Na4LiI5 (100) [Immm, No. 71], 4.4 Å thick layer by HSE12 -> computed direct band gap 4.822 eV
BaAg2 [Cmmm] by HSE12 (remark: doubtful) -> density of states within about 0.4 eV of the Fermi energy 0.322 states/eV per atom
GdScSi [I4/mmm, No. 139] by DFT-PBEsol -> atomic volume 22.3 Å³/atom
K4IrO4 [C2/m, No. 12], N_O, 1/16 substitution by DFT-PBEsol -> cell spin magnetic moment 9 μB
CuPtCo2O4 [P2/m, No. 10] by PET-OMAD-S (machine-learned potential) -> atomic volume 9.8 Å³/atom
Cs3RbNa2As2 (11-20) [P3m1, No. 156], 10.8 Å thick layer by hybrid DFT (HSE06) -> computed direct band gap 0.621 eV
Ta3WMn2 (101) [P4/mmm, No. 123], 11.7 Å thick layer by DFT (r2SCAN) -> work function φ 4.04 eV
KAgF5 (100) [C2/m, No. 12], 4.2 Å thick layer by hybrid DFT (HSE06) -> density of states within about 0.2 eV of the Fermi energy 0.060 states/eV per atom
Ti2O3, (11-20) slab, thickness ≈ 8 Å, S substituted for the outermost O by DFT-PBEsol -> work function φ 5.03 eV
orthorhombic CuGeO3 [Pmma], sheet, 2 layers by LDA+U (remark: not the ground state) -> net magnetization 0.20 μ_B/atom
Ga2TeSe, V_Se⁰ in a sheet, 32-atom host supercell, chemical potentials taken from the elemental phases by DFT-PBEsol -> ΔEf 2.59 eV
UPO4Cl [Cmcm, No. 63] by DFT-PBEsol (remark: doubtful) -> density of states within about 0.4 eV of the Fermi energy 0.803 states/eV per atom, near-EF spin polarization 99.68 %
TaTe4 [C2/c, No. 15], Ni_Ta, 1/6 substitution by r2SCAN+rVV10 (remark: doubtful: it includes the strain energy of another functional's geometry) -> energy of substitution 2.14 eV
ScLiSe2 [P-421m, No. 113] by hybrid DFT (HSE06) -> cell length a 6.539 Å, unit-cell edge length c 3.920 Å, mass density 4.157 g/cm³, avg. NN distance rNN 2.589 Å, average distance between Li and its 4 nearest neighbours 2.553 Å
Ag9Zn2Al [P4/mmm] by hybrid DFT (HSE06) -> density of states within about 0.4 eV of the Fermi energy 0.257 states/eV per atom
CoNi3B4 [Cm, No. 8] by MACE-MPA-0 (machine-learned potential) -> atomic volume 7.9 Å³/atom
Pb3S2Te (010) [C2/c, No. 15], 19.5 Å thick layer by HISS -> computed bandgap 0.90 eV
HgZnTe2 [P1], neutral Te vacancy (site 1 of 6), 24-atom cell by hybrid DFT (HSE06) -> computed largest gap near EF 1.318 eV, computed E_LUMO − E_HOMO 1.318 eV
KSnFI2 [P21/m, No. 11], Br_I (5-fold site), 1/12 substitution by r2SCAN+D3(BJ) -> energy of substitution -0.40 eV
TaNb2Si2 (100) [P4/mbm, No. 127], 10.0 Å thick layer by MS-B86bl -> density of states within about 0.2 eV of the Fermi energy 0.554 states/eV per atom
Ca2Pd2Au3 (001) [C2/m, No. 12], 12.8 Å thick layer by HISS -> density of states within about 0.2 eV of the Fermi energy 0.274 states/eV per atom
Mg4AlSn (101) [P4/mmm, No. 123], 15.4 Å thick layer by vdW-DF-C09 (remark: doubtful: it includes the strain energy of another functional's geometry) -> E_surf 0.75 J m-2
Fe8Co7Ni [I4/mmm, No. 139], V_Co⁰ (site 4 of 4), 32-atom host supercell, chemical potentials taken from the elemental phases by hybrid DFT (HSE06) (remark: doubtful: it includes the strain energy of another functional's geometry) -> ΔEf 2.24 eV
Li2O [Pnma], Si substituting for Li (4-fold site), 1 in 32 by SCAN+rVV10 -> cell spin magnetic moment 1 μB, largest local spin magnetic moment μ_spin 0.176 μB